DFT results

formula, space group, system, theory, remark, result
AlScN2, "P4/mmm, tetragonal", -, SevenNet-l3i5 (machine-learned potential), -, formation enthalpy -1.4 eV per atom
CuMnCa2O6, "P4/mmm, tetragonal", -, PET-OMat-S (machine-learned potential), -, lowest q = 0 optical phonon frequency ν_opt (minus sign if imaginary) -201.5 cm-1
Zn4HgAs3, "P4/mmm, tetragonal", -, optB88-vdW, -, DOS near EF (about ±0.2 eV) 0.303 states/eV per atom; polycrystalline shear modulus in the Voigt-Reuss-Hill approximation 10.22 GPa; E_VRH 27.31 GPa; elastic stiffness coefficient c11 67.18 GPa; elastic stiffness coefficient c12 9.19 GPa; elastic stiffness coefficient c13 20.09 GPa
SnBaO2S, "P4/mmm, tetragonal", P = 10 GPa, r²SCAN, -, DOS(EF) 0.014 states/eV per atom
MnCrSe2, "P-3m1, trigonal", P = 5 GPa, GGA-PBE, not the ground state, DOS near EF (about ±0.2 eV) 0.485 states/eV per atom; spin polarisation of the electronic states near the Fermi level -25.46 %; largest atomic spin magnetic moment 3.746 μ_B
Ga2InSb3, "P3m1, trigonal", -, GGA-PBE, -, volume 32 Å³/atom
Co2HfSi2, "I4/mmm, tetragonal", -, SevenNet-0 (machine-learned potential), -, formation enthalpy -0.8 eV per atom
AgCuAl2, P-6m2, -0.5% biaxial strain in the (0001) plane, PET-MAD-S 1.6 (machine-learned potential), without LO-TO splitting, highest optical phonon frequency at Γ 288 cm-1